| crystal | space group | case | theory | result |
|---|---|---|---|---|
| C2Cr6GeZn | P4/mmm, No. 123 | - | MACE-MPA-0 (machine-learned potential) | lowest zone-center optical phonon frequency (negative if imaginary) 65.12 cm⁻¹ |
| 4H-Ge | - | (0001) plane strained biaxially by +1% | PW91 | total energy per atom referenced to zero strain 1.809 meV/atom; average in-plane normal stress (+ tensile, − compressive) 1.309 GPa |
| MnS3Sb | R-3, No. 148 | (0001) plane strained biaxially by -1.6% | rVV10 | net magnetization 0.00 μB per atom |
| AlGaN2 | P3m1, No. 156 | - | GW (G0W0@PBEsol) | theoretical minimum direct energy gap 3.895 eV |